Task: estimate the vdW-DF-cx result for gold monobromide (AuBr) (#138) (-4.5% strain along the [100] axis, no transverse cell relaxation).
Answer: energy relative to the unstrained cell 5.274 meV/atom and uniaxial stress, positive in tension -1.520 GPa

Q: What does DFT-PBEsol give for MgZnSn4O10 (Amm2) (-1% biaxial strain in the (001) plane)?
A: The energy relative to the unstrained cell is 2.348 meV/atom and the mean in-plane stress, positive in tension is -2.623 GPa.

Q: What does MACE-MPA-0 (machine-learned potential) give for Ta5Nb5Si6 (I-4) (+1.6% biaxial strain in the (001) plane)?
A: The energy relative to the unstrained cell is 10.23 meV/atom and the mean in-plane stress, positive in tension is 6.234 GPa.

Q: What does Tersoff (force field) give for Ge<sub>5</sub>Si<sub>11</sub> (#6) ((001)-plane biaxial strain: +0.5%)?
A: The energy relative to the unstrained cell is 0.660 meV/atom and the mean in-plane stress, positive in tension is 1.009 GPa.